Q: What does TM give for tetragonal magnesium tantalum nitride (MgTaN2) in I41/amd?
A: The average volume per atom is 10.1 Å3/atom.